B6NP5 [#25], -1.5% isotropic strain within the (001) plane / HSE / average volume per atom 10.3 Å³/atom
Mn2CoCd [#216] / SevenNet-0 (machine-learned potential) (remark: not the ground state) / average volume per atom 14.9 Å³/atom
Y2Ni3MnGe4 [#115], -1.6% isotropic strain within the (001) plane / MACE-MPA-0 (machine-learned potential) / average volume per atom 16.4 Å³/atom
YLuCu4O8 [I-4] / SevenNet-l3i5 (machine-learned potential) / average volume per atom 10.9 Å³/atom
SnS2 [Fd-3m], at 2 GPa / PBEsol+D3(BJ) / average volume per atom 21.5 Å³/atom
Ti2ZrSe4Te2 [#164] / rev-vdW-DF2 / average volume per atom 24.7 Å³/atom
Sc2PdCu2 [#139] / PET-MAD-S 1.6 (machine-learned potential) / average volume per atom 16.1 Å³/atom
niobium disulfide (NbS2) [#187], under 4 GPa pressure / GFN1-xTB (tight binding) (remark: doubtful: it relaxed to a cell whose proportions differ from the given one's by over 8%) / average volume per atom 16.3 Å³/atom
Ni10SnSiSe4 [#65], ε_[001] = -1.6%, uniaxial / r2SCAN+rVV10 / average volume per atom 14.5 Å³/atom
Hf4Zr2GaBi2 [#38] / SCAN+rVV10 / average volume per atom 21.6 Å³/atom
MgCd3Te4 [#25] / HSE / average volume per atom 34.9 Å³/atom
Mo6SnPb [Pm-3], +0.75% biaxial strain in the (001) plane / PET-OMAD-S (machine-learned potential) / average volume per atom 16.7 Å³/atom
AlGa4NAs4 [#160] / GFN1-xTB (tight binding) / average volume per atom 21.3 Å³/atom
HfWTi2Si4 [#25] / HSE / average volume per atom 15.4 Å³/atom
TaW7 [#123] / PET-OMat-S (machine-learned potential) / average volume per atom 16.4 Å³/atom
Ta2Nb3Au [#65] / HSE / average volume per atom 17.7 Å³/atom